Computed values

Q: What does HSE06 give for Se replacing As (site 2 of 4) in In$_6$NPAs$_4$ [Pm] (1 in 8)?
A: The calculated gap between the highest occupied and lowest unoccupied levels is 0.000 eV.

Task: estimate the TM result for Ag substituting for Sn in rutile SnO2 [P42/mnm] (1 in 8) (remark: doubtful: the moment doesn't fit the electron count, so bands are partly filled on this k-mesh).
Answer: calculated gap between the highest occupied and lowest unoccupied levels 0.000 eV

Q: What does WC give for Ga$_{11}$SnP$_4$As$_4$Sb$_4$ [Cm]?
A: The calculated gap between the highest occupied and lowest unoccupied levels is 0.000 eV.

Task: estimate the DSH result for a neutral Cu interstitial in melilite-type K$_2$CoV$_2$O$_7$ (24-atom cell).
Answer: calculated gap between the highest occupied and lowest unoccupied levels 3.498 eV, cell spin magnetic moment 7 μB and largest local spin magnetic moment μ$_{spin}$ 2.705 μB

Q: What does LDA give for Te substituting for Cl in Cs2TlRhCl6 [Fm-3m] (1 in 24)?
A: The calculated gap between the highest occupied and lowest unoccupied levels is 0.000 eV.

Task: estimate the PBEsol result for a neutral Cu interstitial in ordered Sn$_{0.4}$Ge$_{0.6}$Te [Cm] (40-atom cell).
Answer: calculated gap between the highest occupied and lowest unoccupied levels 0.000 eV

Task: estimate the HSE06 result for neutral interstitial Zn in ZnV$_2$O$_6$ [Amm2] (36-atom cell).
Answer: calculated gap between the highest occupied and lowest unoccupied levels 1.266 eV and largest local spin magnetic moment μ$_{spin}$ 0.768 μB

Q: What does DD-RSH-CAM give for Sn replacing Zn in gahnite (ZnAl$_2$O$_4$) (1 in 8)?
A: The calculated gap between the highest occupied and lowest unoccupied levels is 4.124 eV.

Q: What does r²SCAN+D4 give for a neutral As-on-Ag antisite in SrCaAg2As2 [P-3m1] (24-atom cell)?
A: The calculated gap between the highest occupied and lowest unoccupied levels is 0.158 eV.

Q: What does DD-RSH-CAM give for Ba replacing K (site 2 of 2) in K$_2$PbHgCl$_6$ [R3] (1 in 6)?
A: The calculated gap between the highest occupied and lowest unoccupied levels is 2.066 eV, the cell spin magnetic moment is 1 μB and the largest local spin magnetic moment μ$_{spin}$ is 0.447 μB.

Q: What does LDA give for Te replacing As (next to 3 Al and 1 B) in AlB$_2$As$_3$ [P3m1] (1 in 27)?
A: The calculated gap between the highest occupied and lowest unoccupied levels is 0.000 eV.

Q: What does HSE06 give for Rh replacing Ga in TlSe-type In$_{0.5}$Ga$_{0.5}$Te (1 in 8)?
A: The calculated gap between the highest occupied and lowest unoccupied levels is 0.127 eV.

Task: estimate the DD-RSH-CAM result for Li replacing In in CdIn$_2$O$_4$ [I4$_1$/amd] (1 in 8).
Answer: calculated gap between the highest occupied and lowest unoccupied levels 0.000 eV, cell spin magnetic moment 2 μB and largest local spin magnetic moment μ$_{spin}$ 0.572 μB

Task: estimate the WC result for Cl replacing O (next to 1 Ru) in 6H-Ba$_3$CaRu$_2$O$_9$ (1 in 18) (remark: not the ground state).
Answer: calculated gap between the highest occupied and lowest unoccupied levels 0.000 eV

Q: What does revTPSS give for a Ni substitutional (site 1 of 3) in open-framework Si (Si24) [Cmcm] (1 in 36)?
A: The calculated gap between the highest occupied and lowest unoccupied levels is 0.000 eV.

Task: estimate the HSE06 result for C replacing N (site 3 of 6) in YSc$_2$In$_3$N$_6$ [Pmm2] (1 in 12).
Answer: calculated gap between the highest occupied and lowest unoccupied levels 0.000 eV

Task: estimate the DD-r²SCANH result for Ir replacing Ge in thortveitite-type Sc$_2$Ge$_2$O$_7$ (1 in 6).
Answer: calculated gap between the highest occupied and lowest unoccupied levels 3.811 eV, cell spin magnetic moment 1 μB and largest local spin magnetic moment μ$_{spin}$ 0.507 μB

Q: What does PBE0 give for Fe replacing Nb in pyrochlore Ca$_2$Nb$_2$O$_7$ (1 in 8)?
A: The calculated gap between the highest occupied and lowest unoccupied levels is 1.405 eV, the cell spin magnetic moment is 3 μB and the largest local spin magnetic moment μ$_{spin}$ is 2.744 μB.

Q: What does LDA give for Sc$_6$InN$_7$ [I4/mmm]?
A: The calculated gap between the highest occupied and lowest unoccupied levels is 0.017 eV.

Task: estimate the rVV10 result for Sb replacing S (next to 1 Pt and 2 Zr) in ZrPt$_2$S$_2$Se$_4$ [Cm] (12.5% Sb) (remark: doubtful: the cell isn't fully relaxed).
Answer: calculated gap between the highest occupied and lowest unoccupied levels 0.000 eV

Task: estimate the HSE03 result for Cr replacing Ge in GeCu$_2$O$_4$ [C2/c] (1 in 4).
Answer: calculated gap between the highest occupied and lowest unoccupied levels 2.381 eV, cell spin magnetic moment 2 μB and largest local spin magnetic moment μ$_{spin}$ 1.646 μB

Task: estimate the HSE06+D3(BJ) result for I substituting for S (site 2 of 3) in Re2S3Te [P-1] (1 in 18).
Answer: calculated gap between the highest occupied and lowest unoccupied levels 0.795 eV, cell spin magnetic moment 1 μB and largest local spin magnetic moment μ$_{spin}$ 0.539 μB

Q: What does B3PW91 give for Ru replacing Nb in fergusonite LaNbO$_4$ (25% Ru)?
A: The calculated gap between the highest occupied and lowest unoccupied levels is 2.104 eV, the cell spin magnetic moment is 1 μB and the largest local spin magnetic moment μ$_{spin}$ is 0.667 μB.

Task: estimate the LDA result for Zn substituting for Ni in Ni3Pb2S2 [R-3m] (1 in 12).
Answer: calculated gap between the highest occupied and lowest unoccupied levels 0.000 eV